DFT results

crystal  space group  case  theory  remark  result
cubic Ru4ZnSi3 (ruthenium zinc silicide)  Im-3m, #229  -  r²SCAN  -  bulk modulus K 267 GPa
NaPO3NH3  R-3  -  HSE  -  calculated band gap Eg 6.6 eV
Pr12N7F2  C2/m  -  r²SCAN  -  cell volume per atom 21 Å³ per atom
tetragonal BaMn4FeGe2Sb  P4/nmm, #129  -  r²SCAN  -  cell volume per atom 20 Å³ per atom
HoPt3  Pm-3m  -  r²SCAN  -  formation energy from the elements -1.1 eV per atom
monoclinic TeSe5  C2, #5  -  r²SCAN+rVV10  -  formation energy from the elements 0.0 eV per atom
trigonal Li23N8H  P3m1, #156  -  HSE  -  cell volume per atom 8 Å³ per atom
orthorhombic TiReN3 (titanium rhenium nitride)  Cmcm, #63  (041) face  r²SCAN  -  E_surf 1.5 J/m²
Mg3ZrS4  P63/mmc  (10-16) surface  r²SCAN  -  E_surf 1.0 J/m²
rhombohedral Sr2MgCdAs2Se  R3m, #160  -  r²SCANh  -  formation energy from the elements -1.4 eV per atom
tetragonal AgCuZnSiS4  I-4, #82  (110) face, slab: large  the study of adsorption in HSE06 (starting from r²SCAN's structures)  -  energy of adsorption of CO from the Heyd–Scuseria–Ernzerhof (HSE06) functional -0.61 eV
monoclinic In2P3N7  C2/c, #15  (010) face  r²SCAN  perhaps lowered by a distortion  E_surf 1.3 J/m²
Cs24Sn7As2Te23  P1  -  HSEsol  -  calculated band gap Eg 0.7 eV
tetragonal Cu3SbTe4  I-42m, #121  (112) face, slab: large  BEEF-vdW, on RPBE's structures  -  energy of adsorption Ead of hydrogen at the BEEF-vdW level -0.11 eV; BEEF-vdW adsorption energy of CO -0.58 eV; difference in adsorption energies (H minus CO) at the BEEF-vdW level 0.47 eV
hexagonal Mo2P3 (molybdenum phosphide)  P-6m2, #187  -  r²SCAN  -  net magnetic moment μ 0.0 μB/atom
triclinic Co2V2O7 (cobalt pyrovanadate)  P-1, #2  -  r²SCAN  -  shear modulus of elasticity 39 GPa; Young's modulus E 105 GPa
trigonal InNbBO3N  P3, #143  -  HSE  -  calculated band gap Eg 1.2 eV
rhombohedral CdIn4P4S  R3m, #160  Zn substitutional on In  the study of a defect (r²SCAN+rVV10, against HSE06's band edges)  -  formation energy of the defect with the Fermi level at mid-gap, under growth conditions that favour it 0.11 eV
orthorhombic Sc2Ti3Si4 (scandium titanium silicide)  Pnma, #62  -  r²SCAN  -  average energy of a set of vacancies 2.33 eV
orthorhombic Tb8CrTe13Cl  Cmc21, #36  -  r²SCAN  -  shear modulus of elasticity 32 GPa; Young's modulus E 82 GPa
hexagonal intermetallic Ta4Rh3  P6/mmm, #191  (21-31) face  r²SCAN  -  E_surf 2.6 J/m²
BaSi6ON8  Imm2  interstitial Cl  the study of a defect (r²SCAN, against HSE06's band edges, with one trapped carrier's self-interaction removed)  -  formation energy of the defect with the Fermi level at mid-gap, under growth conditions that favour it 4.95 eV; chlorine interstitial defect formation energy relative to the pure element, with the Fermi level at midgap 1.91 eV
monoclinic Ta18N29 (tantalum nitride)  Cm, #8  treated as non-magnetic  r²SCAN  -  density ρ 9.93 g/cm3; crystal binding energy relative to isolated atoms 7.23 eV per atom; density of states at the Fermi level 0.07 per eV per atom
monoclinic Zr3AsN3  C2/m, #12  -  G0W0 with spin-orbit coupling  -  calculated band gap Eg 0.7 eV